Calculated properties

V5Cr3 (space group R32) by DFT (PBEsol) -> calculated band gap E_g 0.00 eV
BTO (BaTiO₃) (space group P2₁/m) by hybrid DFT (HSE06) -> calculated band gap E_g 5.63 eV; vs experiment: BaTiO3 (perovskite): band gap 3.2 eV (approximate, undoped)
B3Al2As4Sb (space group R3m) by HSE03 -> calculated band gap E_g 0.77 eV
Ba2SrCaCu (space group P4/mmm) by HISS+SOC -> calculated band gap E_g 0.00 eV
Pt₂B (space group P6₃/mmc) by optPBE-vdW -> calculated band gap E_g 0.00 eV
Si₅CGe₄ (space group I-4m2), at 6 GPa by hybrid DFT (HSE06) -> calculated band gap E_g 0.00 eV
AuCuPt₂ (space group I4/mmm), on the lattice of Pt2CuZn by hybrid DFT (HSE06) -> calculated band gap E_g 0.00 eV
GaFe₂Zr₂ (space group C2/m) by HISS -> calculated band gap E_g 0.00 eV
anti-CdI2-type dititanium oxide by hybrid DFT (HSE06) -> calculated band gap E_g 0.00 eV
Na2ScCl5 (space group P4/mmm) by hybrid DFT (HSE06) -> calculated band gap E_g 4.67 eV
Sc₂ZnGeN₄ (space group Pm) by LMBJ -> calculated band gap E_g 2.11 eV
TiSi₃C₄ (space group Pmm2), -0.5% biaxial strain in the (001) plane by hybrid DFT (HSE06) -> calculated band gap E_g 2.14 eV
Mg₂SeTe (space group I-42d), +0.75% biaxial strain in the (100) plane by GW (G0W0 from r²SCAN) -> calculated band gap E_g 3.95 eV
CuCd₂Pt₃ (space group P-3m1) by HSEsol -> calculated band gap E_g 0.00 eV
AuMgKSe₂ (space group P2/c) by DFT (PBEsol) -> calculated band gap E_g 1.97 eV
Hg₄SSe₂Te (space group P-4m2), on the lattice of Cd4SSe2Te by hybrid DFT (HSE06) (remark: doubtful: the k-mesh, or the interpolation on it, may be too coarse) -> calculated band gap E_g 0.16 eV
InAg₂ (space group Cmcm), -1.5% biaxial strain in the (001) plane by hybrid DFT (HSE06) -> calculated band gap E_g 0.00 eV
RhMgCsCl₆ (space group P312) by hybrid DFT (HSE06) -> calculated band gap E_g 3.62 eV
Al₄Lu₃Y (space group Im-3m) by hybrid DFT (HSE06) -> calculated band gap E_g 0.00 eV
iridium monoboride (IrB) (space group Pnma) by HSEsol -> calculated band gap E_g 0.00 eV
orthorhombic tridymite (silicon dioxide) (space group C222₁), at 1.5 GPa by r²SCAN-L -> calculated band gap E_g 6.06 eV; vs experiment: SiO2 (quartz, P3121) at ambient pressure: band gap 9.0 eV (approximate)
Co₂CaSi₂ (space group I4/mmm), +1% uniaxial strain along [110] by DFT (r2SCAN) -> calculated band gap E_g 0.00 eV
GaInLi₂Se₄ (space group I-4), at 6 GPa by hybrid DFT (HSE06) -> calculated band gap E_g 3.21 eV
NbTiSiC (space group P-6m2), on the lattice of TiNbGaC by DFT (r2SCAN) -> calculated band gap E_g 0.00 eV